DD-PBE0 on HSE06 geometries run on monoclinic ZrO2, osmium-for-zirconium substitution, charge +2, spin 1, about C1 symmetry, nucleus: Zr with 7 O at 2.04 to 2.27 Å, 3.46 Å from the atom with the most spin (remark: hardly checked against measurements for such a metal; the isotropic part is numerically unsure by about 3 MHz; the isotropic part lacks core polarization) finished: isotropic ⁹¹Zr HFCC = -6.47 MHz